Calculated properties

Cr3Si-type AlNb3 by PBE0 => local spin moment on Nb 0.00 μ_B